SevenNet-0 (machine-learned potential) run on B1 Ge1 Na1 O4 [I-4, no. 82] (remark: without LO-TO splitting) finished: top optical phonon = 903 cm-1
mBJ run on Au1 Cs5 P2 [R-3m, no. 166] finished: hole mass (harmonic mean over directions) = 0.935 m_e